DFT results

Calculations on triclinic HfZrPdS6 (P1) with DFT (LDA) (remark: doubtful: it includes the strain energy of another functional's geometry) yield an alloy formation enthalpy from the P-1 parent compounds Zr2PdS6 and Hf2PdS6 of 0.920 meV/atom.